Computed values

| crystal | symmetry | functional | field gradient Vzz (P) [×10²¹ V/m²] | field gradient's asymmetry (P) |
|---|---|---|---|---|
| Cs4AgAuP2 | C2/m | r2SCAN+rVV10 | -3.43 | 0.35 |